* neutral Xe atom interacting with a neutral Bi atom in vacuum, lowest electronic state found: scalar-relativistic r2SCAN HOMO eigenvalue at an interatomic distance of 0.9 Å -2.74 eV, HOMO eigenvalue at an interatomic distance of 1 Å -2.47 eV, HOMO eigenvalue at an interatomic distance of 1.1 Å -2.78 eV, HOMO eigenvalue at an interatomic distance of 1.2 Å -3.02 eV, HOMO eigenvalue at an interatomic distance of 1.3 Å -3.19 eV, HOMO eigenvalue at an interatomic distance of 1.4 Å -3.30 eV
* neutral F atom interacting with a neutral Ni atom in vacuum, lowest electronic state found: scalar-relativistic r2SCAN HOMO eigenvalue at an interatomic distance of 0.4 Å -6.15 eV, HOMO eigenvalue at an interatomic distance of 0.45 Å -6.30 eV, HOMO eigenvalue at an interatomic distance of 0.5 Å -6.43 eV, HOMO eigenvalue at an interatomic distance of 0.6 Å -5.80 eV, HOMO eigenvalue at an interatomic distance of 0.7 Å -5.46 eV, HOMO eigenvalue at an interatomic distance of 0.8 Å -5.03 eV